gadolinium rubidium oxide (GdRbO2) (R-3m)
functional: GGA-PBEsol
calculated band gap: 0.3 eV

Sc-Ti-Ru-Al compound Sc3Ti3Ru2Al4 (I4/mmm), +4.5% shear strain between [100] and [001]
functional: AM05
density of states within about 0.4 eV of the Fermi level: 0.798 states/eV per atom

Zr2Ta2SiGe (Imma), +1% biaxial strain in the (001) plane
functional: r²SCAN
remark: without LO-TO splitting
top optical phonon: 343 cm-1

ordered Sc0.25In0.25Ga0.5N (P3m1), at 3 GPa
functional: r²SCAN
calculated smallest direct gap: 1.538 eV